First-principles data

At the r²SCAN level, LiCa2InGe2 (100) (space group Pnma) (terminated by LiCa over CaIn, from the bulk band edges) shows an electron affinity (EA) of 1.99 eV.
According to r²SCAN, the (0001) surface of K2Pb(OH)6 (space group R-3) (ending in 3 H over 3 O, from the bulk band edges) has an electron affinity (EA) of 2.83 eV.
At the HSE level, the (001) surface of Zn2O(SO4) (space group C2/m) (ending in O over S, from the bulk band edges) shows an electron affinity (EA) of 4.16 eV.
At the r²SCAN+rVV10 level, stannous metaphosphate (110) (space group P21/c) (terminated by O over O, P, 3 O, PO, SnO, PO and P, from the bulk band edges) shows an electron affinity (EA) of 2.89 eV.